Computed values

With PET-OMat-S (machine-learned potential), we obtain for Cu4Ni2InSn (space group Imma, No. 74) (remark: doubtful: the cell and its end members may not have kept one structure) an alloy formation enthalpy from the P4/nmm parent compounds Cu2NiSn and Cu2NiIn of -1.821 meV/atom.
With SCAN, we obtain for HfTiMo2N2 (space group Pm, No. 6) an electronic DOS in a window of about ±0.4 eV centered on the Fermi energy of 0.433 states/eV per atom.
With HSE06, we obtain for Hf substituting for Zr in Zr2AgSe4 (space group I41/amd) (1 in 8) an electronic DOS in a window of about ±0.4 eV centered on the Fermi energy of 0.366 states/eV per atom.
With HSEsol, we obtain for the (10-10) surface of PdNiIn3 (space group P-3m1) (3.8 Å film) (remark: doubtful) an electronic DOS in a window of about ±0.2 eV centered on the Fermi energy of 0.573 states/eV per atom.
With PET-OMAD-S (machine-learned potential), we obtain for the neutral V_{Si} defect (site 2 of 3) in Sn2Si5CGe6 (space group P1, No. 1) (42-atom cell, from the pure elements) an energy of formation of 1.7 eV.
With r2SCAN+D3(BJ), we obtain for the Si_{O} defect (6-fold site) in Ba3SrNb2O9 (space group P-3m1, No. 164) (1 in 18) a ΔE_sub of 8.9 eV.
With rMS-RPBEl, we obtain for the Hf_{W} defect (site 2 of 3) in NbW6Mo (space group Cmmm, No. 65) (1 in 24) an electronic DOS in a window of about ±0.4 eV centered on the Fermi energy of 0.428 states/eV per atom.
Calculations on an isolated sheet of HfPt4S4Se6 (space group C2/m, No. 12) (2 layers) with HSE06+D3(BJ) yield an EA of 4.6 eV.